Simulation summary

When rhombohedral Al3FeZn2O8 in R-3m is calculated with r2SCAN+U, the net magnetic moment μ is 0.00 μB per atom.
When Rb2FeO3 in Fmmm is calculated with r2SCAN+U, the net magnetic moment μ is 0.00 μB per atom.
When monoclinic Mo2Sc3Na5O10 in C2/m is calculated with r2SCAN meta-GGA, the net magnetic moment μ is 0.00 μB per atom.
When orthorhombic IrZrGe in Pnma is calculated with DFT (PBE), the net magnetic moment μ is 0.00 μB per atom.